| Compound | Symmetry | System | Theory | Mean U by linear response [eV] | Mean V to the ligands by linear response [eV] | D share of the valence-band top by PBEsol+U+V [%] |
|---|---|---|---|---|---|---|
| TaFePb2O6 | Amm2 | element: Fe | PBEsol+U+V | 6.14 | 0.94 | 5 |
| grattarolaite (Fe3O7P) | - | element: Fe | PBEsol+U+V | 6.38 | 1.34 | 12 |
| NiReF6 | I4/m | element: Ni | PBEsol+U+V | 8.63 | 1.38 | 62 |
| NiMg3O4 | Pm-3m | element: Ni | PBEsol+U+V | 7.54 | 0.82 | 7 |
| spinel MnLi2Cl4 | - | element: Mn | PBEsol+U+V | 4.90 | 0.12 | 10 |
| Mn2RbP2H | I4mm | element: Mn | PBEsol+U+V | 5.69 | 0.36 | 26 |
| Mn3Ag2O8 | C2 | element: Mn | PBEsol+U+V | 7.67 | 1.21 | 10 |
| wurtzite MnO | P63mc | element: Mn | PBEsol+U+V | 6.37 | 0.96 | 34 |
| Mn3Sb2S6 | C2 | element: Mn | PBEsol+U+V | 6.28 | 0.51 | 3 |
| FeVF6 | P21/c | element: V | PBEsol+U+V | 6.46 | 1.77 | 61 |